{"formula": "tetragonal (P42/nmc) Hf0.5Zr0.5O2 with Pb on 3.12% of the cation sites and compensating vacancies on 1.56% of the O sites", "case": "stress-free, one quasi-random Zr16Hf15PbO63 cell", "xc": "r²SCAN+rVV10", "remark": "the cell is held, and may deform if free", "mean Born effective charge of Pb [e]": 3.27, "mean Born effective charge of Hf [e]": 5.30, "mean Born effective charge of Zr [e]": 5.42, "mean Born effective charge of O [e]": -2.69}